Calculated properties

Ru(chd)(CO)2 adsorbed on Ru/Si-terminated CsCl-type RuSi(110) (chd: 1,3-cyclohexadiene) was studied in optB88-vdW//rev-vdW-DF2 (remark: the same calculation in rev-vdW-DF2 missed its lab check), where its formation energy relative to Ru(s), CH4(g), H2O(g) and H2(g) equals 7.81 eV.

A complex of S on a lattice site and C on a lattice site in silicon (charge +1, spin 1/2, about C3v symmetry, nucleus: Si with 4 Si at 2.35 to 2.36 Å, 5.53 Å from the atom with the most spin, mean of 3 alike) was studied in DD-PBE0 on HSE06 geometries (remark: sensitive to the k-mesh), where its Voronoi spin population of the atom equals 0.014 electrons.

Interstitial C in monoclinic HfO2 (P21/c) (net spin 1 μB at charge +1 and 0 μB at charge 0) was studied in DD-r²SCAN + one-dimensional multiphonon theory with HSE06 coupling (remark: near or past the s-wave limit, so it only shows fast capture; such values missed their lab check badly, and real capture can be far faster), where its direct multiphonon-emission cross section for conduction-band electron capture at 300 K, q = +1 equals 3.3e-15 cm².

Within spin-polarized r²SCAN+rVV10 on geometries relaxed without spin, a shorted capacitor of polar (Pca21) Hf0.5Zr0.5O2 (001) on Ti-ended TiN(111) and under W(110) (8 cation planes thick, ordered alloy, rock-salt TiN and bcc W strained to fit the film, abrupt single-domain model, polarization counted from cubic fluorite, at the top electrode) (remark: the same calculation in r2SCAN+rVV10 missed its lab check; includes any change in the interface's bonding) is found to have an n-type SBH difference between polarization states (away from minus toward the electrode) of -0.69 eV.

an added Ir atom in a-Ta50Si20N30 (relaxed from the largest voids, site-averaged) was studied in RPBE on r²SCAN geometries (remark: the same calculation in r2SCAN missed its lab check; a learned potential made the glass; the glass settled further at some sites; single hops understate the barrier to diffusion), where its min Em (single hop) equals 1.39 eV and its solution energy at the saddle point of the lowest-barrier hop, relative to bulk Ir equals 0.90 eV.

As replacing O in beta-gallium oxide (#12) (O site type: 3 × Ga at mean 1.91 Å, spin polarization 0 μB at q = +3 and 1 μB at q = +2, metastable minimum used for q = +3) was studied in HSE06 (remark: it has rearranged away from the named sites; one charge is never the lowest (negative U)), where its (3+/2+) CTL above the VBM equals 2.55 eV and its (3+/2+) CTL below the CBM equals 1.66 eV.

benzaldehyde adsorbed on TiN(111), with a full layer of O in the places of the next N (coverage 1.08 × 10¹⁴ cm⁻², molecular state) was studied in vdW-DF2 (remark: not checked against measurements; an idealized termination; a bond of the surface opens), where its energy of adsorption, negative when adsorption is favorable equals -1.54 eV.

Within HSE06, Ag at an interstitial site in beta-silicon nitride (net spin moment: 0 μB for charge -1, 1 μB for charge -2) (remark: one charge is never the lowest (negative U)) is found to have a ΔQ in the one-dimensional configuration coordinate diagram (-1/-2) of 4.87 amu^½ Å and a maximum atomic displacement between charge states -1 and -2 of 0.59 Å.

Within transition-state theory on optB88-vdW//r²SCAN+rVV10, the reaction Ru(dmpd)2 → C14H21Ru* + H* (by C-H scission; Ru(dmpd)2 = bis(2,4-dimethylpentadienyl)ruthenium) at a full inhibitor layer of bis(dimethylamino)dimethylsilane (bound by SiMe2(NMe2)2 → SiC6H17N2* + ½ H2; 1.9 per nm²) on Ru (0001), bare (1.57 nm² surface unit cell, gas-phase pressure of 10 Pa) (remark: not checked against measurements; the inhibitors move aside, over an unknown barrier; with estimated vibrations) is found to have an activation energy for reaction out of the adsorbed state from the Arrhenius equation at 250 °C of 1.86 eV, a base-10 logarithm of the unimolecular rate constant from the adsorbed state in s⁻¹ at 250 °C of -5.6 and a log10 of the reactive sticking probability at 250 °C of -16.6.

An O atom (neighbours Ga at 1.86 Å (which has 4 O), Ga at 1.92 Å (5 O), In at 2.09 Å (4 O); 2.96 Å from the defect) at an O vacancy holding one H (charge +1; as H on metal; the missing O was bonded to 2 In and 2 Zn; nearest metals Zn at 1.7 Å, In at 2.3 Å, Zn at 2.4 Å, In at 2.8 Å and Zn at 4.3 Å) in underdense amorphous InGaZnO4 of density 5.24 g/cm³ was studied in r2SCAN (remark: such values missed their lab check; a learned potential made the glass; includes a lasting rearrangement of the glass), where its nuclear quadrupole coupling constant C_Q of ¹⁷O equals 4.80 MHz and its EFG tensor asymmetry equals 0.61.

cyclo[C(CH2CH3)CH2CH2CH2CH2CH]* → cyclo[C(CH2CH3)CH2CH2CH2CHCH]* + H* on Mo(110) was studied in harmonic transition-state theory on rev-vdW-DF2 (remark: this method missed its lab check on barriers), where its log10 of the forward rate constant in s⁻¹ at 200 °C equals 12.2, its log10 of the forward rate constant in s⁻¹ at 300 °C equals 12.4, its log10 of the forward rate constant in s⁻¹ at 400 °C equals 12.5, its log10 of the reverse rate constant in s⁻¹ at 300 °C, per site at unit coverages equals 6.6 and its log10 of the reaction probability per incident gas molecule at 300 °C equals 0.0.

the reaction Al(C2H5)2(Cp)* → Al(C2H5)(Cp)* + C2H5* on Al/Ni-terminated NiAl(110) was studied in harmonic transition-state theory on RPBE//rev-vdW-DF2 (remark: the reactant is unbound in this method, so this means little), where its log10 of the forward rate constant in s⁻¹ at 200 °C equals 12.3, its log10 of the forward rate constant in s⁻¹ at 300 °C equals 12.5 and its log10 of the forward rate constant in s⁻¹ at 400 °C equals 12.6.

Within harmonic transition-state theory on r²SCAN+rVV10//rev-vdW-DF2, the decomposition of adsorbed cyclo[C(CH3)(SiI)CHCHCHCH] to adsorbed cyclo[C(CH3)(Si)CHCHCHCH] and adsorbed I on Si-terminated PtSi(011) (cell axes b < a < c) (remark: the same calculation in rev-vdW-DF2 missed its lab check on barriers; the saddle has no imaginary mode on a rigid slab) is found to have a log10 of the forward rate constant in s⁻¹ at 200 °C of 11.5, a log10 of the forward rate constant in s⁻¹ at 300 °C of 11.7, a log10 of the forward rate constant in s⁻¹ at 400 °C of 11.8 and a log10 of the reverse rate constant in s⁻¹ at 300 °C, per site at unit coverages of 8.0.

Within transition-state theory on HSE06-D3(BJ)//r²SCAN+rVV10 with a ωB97M-V cluster correction, the etch step (*CH2)(*O)2SiF + HF(g) → (*CH2)(*O)SiF2 + *OH (HF breaking the Si-O back bond; CH2 in place of one of the site's O neighbours) on α-cristobalite SiO2(101) at a single-silanol coverage of 4.9 groups/nm² (simulation box with 1.63 nm² in-plane area) (remark: r2SCAN+rVV10 missed its lab check on barriers) is found to have a log10 of the elementary-step rate per free surface site in s⁻¹ from the gas at p = 1 Torr and T = 250 °C of -7.5, a log10 of the elementary-step rate per free surface site in s⁻¹ from the gas at p = 1 Torr and T = 600 °C of -3.5, a log10 of the rate constant in s⁻¹ for reaction from the adsorbed state at 25 °C of -15.7, a log10 of the rate constant in s⁻¹ for reaction from the adsorbed state at 250 °C of -3.6 and a log10 of the rate constant in s⁻¹ for reaction from the adsorbed state at 600 °C of 2.9.

Within PBEsol on HSE06 geometries, a Si dangling bond (backed by three Si, a model of the Pb1 centre) (charge 0; spin moment 1 μB; 0.7 Å into the Si from the interface; nearest its centre are Si at 0.0 Å, Si at 2.3 Å and Si at 2.3 Å) in a stack of SiO2 on Si(001) (remark: atoms' shifts narrowly missed their lab check; one small model of the interface) is found to have an initial-state Si 2p binding energy shift due to the defect, for a single atom 0.0 Å from the defect centre of 0.20 eV, an average initial-state Si 2p BE shift due to the defect for 2 atoms 2.3 Å from its center of 0.06 eV, an initial-state Si 2p binding energy shift due to the defect, for a single atom 2.4 Å from the defect centre of 0.01 eV, an initial-state O 1s binding energy shift due to the defect, for a single atom 3.3 Å from the defect centre of 0.02 eV, an average initial-state O 1s BE shift due to the defect for 2 atoms 3.4 Å from its center of 0.00 eV and an initial-state Si 2p binding energy shift due to the defect, for a single atom 3.5 Å from the defect centre of 0.03 eV.

Within r²SCAN with HSE06 band edges, C at an interstitial site in cubic scandium oxide (remark: a further charge may be stable; a lower state may be missing) is found to have an upper limit of the stable charge-state range of 4 e and a lowest charge state that is stable of 0.00 e.